Computed values

compound & symmetry & system & method & remark & result \\
\hline
BaCu4Se3 & Cmcm & neutral Ba vacancy, 32-atom cell & PBEsol & - & mean density of states in a window of roughly ±0.4 eV centred on E$_F$ 0.371 states/eV per atom \\
rock-salt cadmium selenide & - & Lu replacing Cd, substituted fraction x = 1/16 & r2SCAN & - & unit-cell parameter a 5.699 Å; average nearest-neighbor distance at the 6-coordinate dopant site 2.823 Å; relative variation of the volume per atom 0.719 % \\
iridium rhodium phosphide (IrRh$_3$P$_8$) & P1 & - & SevenNet-l3i5 (machine-learned potential) & - & G$_{VRH}$ 42.28 GPa; VRH-averaged elastic modulus E 116.9 GPa; max. Γ phonon freq. (computed cell) 439.8 1/cm; ΔE$_{mix}$ vs. P21/c RhP$_2$ and P21/c IrP$_2$ -2.128 meV/atom; Poisson's ratio ν$_H$ in the Hill approximation 0.382; longitudinal sound velocity v$_l$ (polycrystalline) 5.740 km s⁻¹ \\
CdSnAsSb & Cm & - & sX-LDA & - & calculated bandgap energy 0.0 eV \\
chalcopyrite zinc silicon arsenide & - & Ir replacing Si, substituted fraction x = 1/8 & AM05 & doubtful: the moment doesn't fit the electron count, so bands are partly filled on this k-mesh & net magnetic moment of the simulation cell (spin only) 0.526 Bohr magnetons; maximum local spin moment 0.182 Bohr magnetons \\
MgCd5SeTe5 & Pm & P substituting for Te (site 1 of 5), 1 in 10 & HSE06 & doubtful: the run may have ended in a false, metastable or unconverged electronic or spin state & calculated largest eigenvalue gap in the neighborhood of the Fermi level 1.526 eV; calculated occupied-unoccupied gap 0.000 eV \\
PbZrO3 & Imma & Au substituting for Pb, 1 in 8 & PBEsol & doubtful & net magnetic moment of the simulation cell (spin only) 0.358 Bohr magnetons; maximum local spin moment 0.093 Bohr magnetons \\
HfSbS$_4$ & C2/m & atomically thin sheet, number of layers: 1 & LDA & doubtful & workfunction 6.1 eV \\